{"formula": "K₄GeSe₄", "sg": "P4̄3m", "xc": "HSEsol", "volume [Å³ per atom]": 32}
{"formula": "SrBa₂Sb₂", "sg": "Pnma", "xc": "r²SCAN+rVV10", "remark": "the crystal is unstable", "energy to give off solid Sb [eV per Sb atom]": 2.08}
{"formula": "CuPa2O6", "sg": "Immm", "xc": "the learned potential PET-MAD, at its own relaxed structure and not DFT's", "volume, as a learned potential alone relaxes it [Å³ per atom]": 14.75, "formation energy, as a learned potential alone relaxes it [eV per atom]": -3.114, "energy above rivals, as a learned potential alone relaxes it [meV per atom]": 54}
{"formula": "Sn₃Pb₂NbCs₂", "sg": "Cmcm", "xc": "r2SCAN", "volume [Å³ per atom]": 45}